Task: estimate the r2SCAN+rVV10 shifted to the HSE06 gap result for C12H12N2OS (P21).
Answer: optical absorption edge at 1 μm⁻¹ (direct transitions only) 4.03 eV, calculated absorption threshold measured from the band-gap energy 0.00 eV, optical absorption edge at 10 μm⁻¹ (direct transitions only) 4.12 eV, coefficient of direct absorption for 589 nm light 0.00 per μm and theoretical maximum power conversion efficiency of a 0.5 μm thick solar cell from direct absorption 0.0 %

Task: estimate the DFT-r2SCAN result for TlNpTaO6 (Imma).
Answer: shortest Ta–O distance 1.96 angstrom, shortest Np–O distance 2.04 angstrom and shortest Tl–O distance 2.72 angstrom

Q: What does DFT-r2SCAN give for AgAu5Zn6 (Immm)?
A: The stiffness coefficient c44 is 55.7 GPa, the stiffness coefficient c55 is 8.7 GPa and the stiffness coefficient c66 is 53.3 GPa.

Task: estimate the DFT-r2SCAN result for TlAgMg2F6 (Fm-3m).
Answer: valence-band separation Ev1 − Ev2 0.98 eV

Q: What does r2SCAN shifted to the HSE06 gap give for RbNi(CN)2Br (I4/mmm)?
A: The real part of the refractive index at 589 nm with the electric field perpendicular to c is 1.79 and the real part of the refractive index for E ∥ c at 589 nm is 1.89.

Task: estimate the DFT-r2SCAN result for Ba5Sn3 (I4/mcm).
Answer: ε″ (interband, 0.5 eV) 6.4, ε″ (interband, 0.75 eV) 9.6, ε″ (interband, 1 eV) 12, ε″ (interband, 1.25 eV) 11, ε″ (interband, 1.5 eV) 14 and ε″ (interband, 2 eV) 16

Q: What does DFT-r2SCAN give for Na2PbTeO6 (Pnn2)?
A: The effective mass of electrons along the crystallographic c axis is 0.38 m₀, the electron effective mass along a is 0.39 m₀ and the effective electron mass in the b direction is 0.51 m₀.

Task: estimate the DFT-r2SCAN result for YNiRh2B (P4/mmm).
Answer: volume-normalised absorption cross-section of a small spherical particle in water over 400–700 nm 14 μm²/μm³ and volume-normalised absorption cross-section of a small spherical particle in water over 700–1350 nm 2.6 μm²/μm³

Q: What does DFT-r2SCAN give for SrMg2GaSi (I4mm)?
A: The perceptual lightness L* is 78, the a* value is 1, the CIE 1976 b* coordinate is 7 and the chroma in the CIE L*a*b* colour space is 7.

Q: What does DFT-r2SCAN give for Cu4SnP10 (R3m)?
A: The effective mass of electrons is 0.22 m₀.

Task: estimate the DFT-r2SCAN result for CaIr2B2 (Fddd).
Answer: calculated band-gap energy (incl. SOC) 0.00 eV

Task: estimate the DFT-r2SCAN result for Mg2AgSn2 (Cmmm).
Answer: Re εr at 633 nm wavelength -30 and dielectric loss factor ε″ at 633 nm wavelength 9.9